Hf2ZrC2N in I4mm
functional: r2SCAN
300 K lattice-scattering resistivity in the basal plane: 14.01 micro-ohm cm
ρ_ph(300 K) along c: 14.31 micro-ohm cm
electron-phonon interaction constant lambda: 0.407
electron MFP at 300 K: 10.72 nm

BaAu2P4 in I4/mmm
functional: r2SCAN
300 K lattice-scattering resistivity in the basal plane: 205.1 micro-ohm cm
ρ_ph(300 K) along c: 78.95 micro-ohm cm
electron-phonon interaction constant lambda: 1.029
electron MFP at 300 K: 3.909 nm

Ti4PdAg3 in P4/mmm
functional: r2SCAN
300 K lattice-scattering resistivity in the basal plane: 37.94 micro-ohm cm
ρ_ph(300 K) along c: 46.84 micro-ohm cm
electron-phonon interaction constant lambda: 0.965
electron MFP at 300 K: 2.128 nm

V3Nb in P4/mmm
functional: PBEsol
remark: doubtful
300 K lattice-scattering resistivity in the basal plane: 33.77 micro-ohm cm
ρ_ph(300 K) along c: 32.39 micro-ohm cm
electron-phonon interaction constant lambda: 1.772
electron MFP at 300 K: 1.340 nm

YPt2Al in R-3m
functional: r2SCAN
300 K lattice-scattering resistivity in the basal plane: 11.28 micro-ohm cm
ρ_ph(300 K) along c: 24.76 micro-ohm cm
electron-phonon interaction constant lambda: 0.422
electron MFP at 300 K: 8.270 nm

TaAl2Cu in P4/mmm
functional: r2SCAN
300 K lattice-scattering resistivity in the basal plane: 7.966 micro-ohm cm
ρ_ph(300 K) along c: 6.704 micro-ohm cm
electron-phonon interaction constant lambda: 0.161
electron MFP at 300 K: 22.46 nm

ScZn2Si in P4/mmm
functional: r2SCAN
300 K lattice-scattering resistivity in the basal plane: 8.736 micro-ohm cm
ρ_ph(300 K) along c: 13.22 micro-ohm cm
electron-phonon interaction constant lambda: 0.284
electron MFP at 300 K: 14.29 nm

Zr2TiHfN4 in P3m1
functional: r2SCAN
300 K lattice-scattering resistivity in the basal plane: 39.16 micro-ohm cm
ρ_ph(300 K) along c: 13.36 micro-ohm cm
electron-phonon interaction constant lambda: 0.439
electron MFP at 300 K: 6.869 nm

YHfPt4Zn2 in P-6m2
functional: r2SCAN
300 K lattice-scattering resistivity in the basal plane: 18.90 micro-ohm cm
ρ_ph(300 K) along c: 26.47 micro-ohm cm
electron-phonon interaction constant lambda: 0.315
electron MFP at 300 K: 8.429 nm

Nb2W4Mo3 in P-3m1
functional: r2SCAN
300 K lattice-scattering resistivity in the basal plane: 5.298 micro-ohm cm
ρ_ph(300 K) along c: 5.553 micro-ohm cm
electron-phonon interaction constant lambda: 0.229
electron MFP at 300 K: 19.14 nm

Pd5AlGe in P4/mmm, fixed Pd5SnGe cell
functional: PBEsol
300 K lattice-scattering resistivity in the basal plane: 15.50 micro-ohm cm
ρ_ph(300 K) along c: 12.02 micro-ohm cm
electron-phonon interaction constant lambda: 0.273
electron MFP at 300 K: 11.61 nm

Nb4B2SnSb in P-6m2
functional: r2SCAN
300 K lattice-scattering resistivity in the basal plane: 22.89 micro-ohm cm
ρ_ph(300 K) along c: 27.12 micro-ohm cm
electron-phonon interaction constant lambda: 0.253
electron MFP at 300 K: 10.83 nm

SrScZn2Ga2 in P-3m1, fixed SrYZn2Ga2 cell
functional: r2SCAN
300 K lattice-scattering resistivity in the basal plane: 25.32 micro-ohm cm
ρ_ph(300 K) along c: 51.31 micro-ohm cm
electron-phonon interaction constant lambda: 0.374
electron MFP at 300 K: 7.597 nm

Mo2CuAl9 in P312
functional: r2SCAN
remark: doubtful
300 K lattice-scattering resistivity in the basal plane: 246.4 micro-ohm cm
ρ_ph(300 K) along c: 213.0 micro-ohm cm
electron-phonon interaction constant lambda: 2.743
electron MFP at 300 K: 2.273 nm

SrYRu2Si2 in P4mm, fixed LaYRu2Si2 cell
functional: r2SCAN
300 K lattice-scattering resistivity in the basal plane: 77.37 micro-ohm cm
ρ_ph(300 K) along c: 70.79 micro-ohm cm
electron-phonon interaction constant lambda: 0.403
electron MFP at 300 K: 2.904 nm

HfTaW2Mo4 in P4/mmm
functional: r2SCAN
300 K lattice-scattering resistivity in the basal plane: 5.384 micro-ohm cm
ρ_ph(300 K) along c: 5.237 micro-ohm cm
electron-phonon interaction constant lambda: 0.256
electron MFP at 300 K: 15.67 nm

niobium gallium carbide in R3m
functional: r2SCAN
300 K lattice-scattering resistivity in the basal plane: 14.98 micro-ohm cm
ρ_ph(300 K) along c: 77.01 micro-ohm cm
electron-phonon interaction constant lambda: 0.425
electron MFP at 300 K: 6.866 nm

Lu3Sb2S in P-3m1, fixed Sc3Sb2S cell
functional: r2SCAN
300 K lattice-scattering resistivity in the basal plane: 23.72 micro-ohm cm
ρ_ph(300 K) along c: 47.43 micro-ohm cm
electron-phonon interaction constant lambda: 0.310
electron MFP at 300 K: 9.302 nm

trigonal barium disilicide in P-3m1, -0.75% biaxial strain parallel to (0001)
functional: PBEsol
300 K lattice-scattering resistivity in the basal plane: 22.38 micro-ohm cm
ρ_ph(300 K) along c: 39.53 micro-ohm cm
electron-phonon interaction constant lambda: 0.397
electron MFP at 300 K: 8.267 nm

CaMg2Au2 in I4/mmm
functional: r2SCAN
300 K lattice-scattering resistivity in the basal plane: 9.344 micro-ohm cm
ρ_ph(300 K) along c: 8.354 micro-ohm cm
electron-phonon interaction constant lambda: 0.293
electron MFP at 300 K: 14.30 nm

CaAl3Zn in I4mm
functional: r2SCAN
300 K lattice-scattering resistivity in the basal plane: 7.794 micro-ohm cm
ρ_ph(300 K) along c: 38.43 micro-ohm cm
electron-phonon interaction constant lambda: 0.238
electron MFP at 300 K: 21.31 nm

Hf3TiCN3 in I4mm
functional: r2SCAN
300 K lattice-scattering resistivity in the basal plane: 16.55 micro-ohm cm
ρ_ph(300 K) along c: 39.56 micro-ohm cm
electron-phonon interaction constant lambda: 0.569
electron MFP at 300 K: 5.576 nm

V3WRu2 in P4/mmm
functional: r2SCAN
300 K lattice-scattering resistivity in the basal plane: 60.28 micro-ohm cm
ρ_ph(300 K) along c: 63.66 micro-ohm cm
electron-phonon interaction constant lambda: 1.131
electron MFP at 300 K: 3.165 nm

RhPtNi2Ge2 in P4mm
functional: r2SCAN
300 K lattice-scattering resistivity in the basal plane: 25.02 micro-ohm cm
ρ_ph(300 K) along c: 21.08 micro-ohm cm
electron-phonon interaction constant lambda: 0.248
electron MFP at 300 K: 7.177 nm

TiIrAl in P-62m
functional: PBEsol
remark: doubtful
300 K lattice-scattering resistivity in the basal plane: 91.31 micro-ohm cm
ρ_ph(300 K) along c: 172.0 micro-ohm cm
electron-phonon interaction constant lambda: 0.263
electron MFP at 300 K: 5.268 nm

YRh2PtB in P4/mmm, fixed LaRh2PtB cell
functional: r2SCAN
remark: doubtful
300 K lattice-scattering resistivity in the basal plane: 14.55 micro-ohm cm
ρ_ph(300 K) along c: 35.91 micro-ohm cm
electron-phonon interaction constant lambda: 0.060
electron MFP at 300 K: 90.89 nm

HfV2B6 in P6/mmm
functional: r2SCAN
300 K lattice-scattering resistivity in the basal plane: 11.92 micro-ohm cm
ρ_ph(300 K) along c: 10.15 micro-ohm cm
electron-phonon interaction constant lambda: 0.311
electron MFP at 300 K: 9.418 nm

YZnP in P-6m2, fixed YCuP cell
functional: PBEsol
remark: doubtful
300 K lattice-scattering resistivity in the basal plane: 35.38 micro-ohm cm
ρ_ph(300 K) along c: 43.94 micro-ohm cm
electron-phonon interaction constant lambda: 0.104
electron MFP at 300 K: 23.53 nm

Mg3ZnAl3Ge2 in P-62m
functional: PBEsol
300 K lattice-scattering resistivity in the basal plane: 23.06 micro-ohm cm
ρ_ph(300 K) along c: 20.00 micro-ohm cm
electron-phonon interaction constant lambda: 0.431
electron MFP at 300 K: 8.559 nm

aluminum diboride in P6/mmm
functional: PBEsol
remark: doubtful
300 K lattice-scattering resistivity in the basal plane: 3.796 micro-ohm cm
ρ_ph(300 K) along c: 3.264 micro-ohm cm
electron-phonon interaction constant lambda: 0.424

Mo5W in P4/mmm, fixed Ta5W cell
functional: r2SCAN
300 K lattice-scattering resistivity in the basal plane: 10.62 micro-ohm cm
ρ_ph(300 K) along c: 11.09 micro-ohm cm
electron-phonon interaction constant lambda: 0.504
electron MFP at 300 K: 8.963 nm

Mg3Au2In in P4/mmm
functional: r2SCAN
300 K lattice-scattering resistivity in the basal plane: 7.223 micro-ohm cm
ρ_ph(300 K) along c: 9.100 micro-ohm cm
electron-phonon interaction constant lambda: 0.457
electron MFP at 300 K: 12.97 nm